First-principles data

Crystal, Case, Theory, Remark, "Rh–C distance in the transition state, breaking bond [Å]", "ν_imag of the transition state (magnitude, slab frozen) [cm⁻¹]", net adsorbate charge at the transition state from Bader analysis [e], ZPE(TS) − ZPE(reactant state) [eV]
reaction Rh(acac)(cod)* → Rh(acac)* + cod* on Rh(211) precovered with 7.9 O per nm², "1.78 nm² cell, acac: acetylacetonate, cod: 1,5-cyclooctadiene", rev-vdW-DF2, the surface itself rearranges; DFT didn't follow the whole path, 2.14, 42, 0.76, -0.06